Computed values

With MACE-MPA-0 (machine-learned potential), we obtain for a neutral Ta vacancy (next to 2 Au and 12 Ta) in Ta3Au2 in I4/mmm (25-atom cell, Ta-rich) a defect formation enthalpy ΔHf of 2.87 eV.

Calculations on V_Ga⁰ (site 2 of 2) in ordered In₀.₄Ga₀.₆P in I4̄m2, #119 (pure-element reservoirs, 30-atom supercell) with PET-OMat-S (machine-learned potential) yield a defect formation enthalpy ΔHf of 4.23 eV.

With r2SCAN+SOC, we obtain for Y_Pd⁰ (site 4 of 5) in Y₃TaPd₁₂ in P4/mmm, #123 (pure-element reservoirs, 32-atom supercell) (remark: doubtful: it includes the strain energy of another functional's geometry) a defect formation enthalpy ΔHf of 1.49 eV.

With r2SCAN+D3(BJ)-ATM, we obtain for a neutral Zn vacancy (next to 4 Se) in Cd2Zn2SSe3 in P3m1 (32-atom cell, from the pure elements) a defect formation enthalpy ΔHf of 3.78 eV.

Calculations on Liᵢ⁰ in Sr₂SiS₄ in Ama2, #40 (pure-element reservoirs, 28-atom supercell) with HSE06 yield a defect formation enthalpy ΔHf of 0.53 eV.

Calculations on W_Rh⁰ in WIr₂Rh in Amm2, #38 (pure-element reservoirs, 32-atom supercell) with r2SCAN yield a defect formation enthalpy ΔHf of 0.34 eV.

With r2SCAN, we obtain for a neutral Hf vacancy (site 2 of 2) in Hf2TiNbN4 in I-4m2 (32-atom cell, from the pure elements) (remark: doubtful) a defect formation enthalpy ΔHf of 2.17 eV.

Calculations on Nb_Ir⁰ in NbIrNi₄ in F4̄3m, #216 (pure-element reservoirs, 24-atom supercell) with HSE06 (remark: doubtful: it includes the strain energy of another functional's geometry) yield a defect formation enthalpy ΔHf of 0.25 eV.

Calculations on Hᵢ⁰ in Sc₃Pd₂Ge₄ in C2/m, #12 (pure-element reservoirs, 27-atom supercell) with PBEsol yield a defect formation enthalpy ΔHf of 0.18 eV.

With LDA, we obtain for V_Sb⁰ (site 1 of 2) in B₂PSb in R3m, #160 (pure-element reservoirs, 32-atom supercell) (remark: doubtful: it includes the strain energy of another functional's geometry) a defect formation enthalpy ΔHf of 4.49 eV.

With r2SCAN-L, we obtain for Hᵢ⁰ in ordered Sc₀.₅Al₀.₅N in P2/m, #10 (pure-element reservoirs, 24-atom supercell) (remark: doubtful: it includes the strain energy of another functional's geometry) a defect formation enthalpy ΔHf of 2.12 eV.

With HSE06, we obtain for Hᵢ⁰ in HfTi₃VN₅ in Cm, #8 (pure-element reservoirs, 30-atom supercell) (remark: doubtful: it includes the strain energy of another functional's geometry) a defect formation enthalpy ΔHf of 2.09 eV.

With HSE06, we obtain for Co_La⁰ in MgLa₂YCo in P4/mmm, #123 (pure-element reservoirs, 30-atom supercell) (remark: doubtful: it includes the strain energy of another functional's geometry) a defect formation enthalpy ΔHf of 0.80 eV.

With PBEsol, we obtain for V_Ge⁰ in CsGeBrI₂ in P1, #1 (pure-element reservoirs, 30-atom supercell) (remark: doubtful) a defect formation enthalpy ΔHf of 1.11 eV.

Calculations on V_Zn⁰ (site 2 of 4) in MgZn₂S₂Se in P3m1, #156 (pure-element reservoirs, 48-atom supercell) with PET-OMat-S (machine-learned potential) yield a defect formation enthalpy ΔHf of 3.46 eV.

Calculations on V_Sb⁰ in Ag₆InSb in P4/mmm, #123 (pure-element reservoirs, 32-atom supercell) with HSE06 (remark: doubtful: it includes the strain energy of another functional's geometry) yield a defect formation enthalpy ΔHf of 0.76 eV.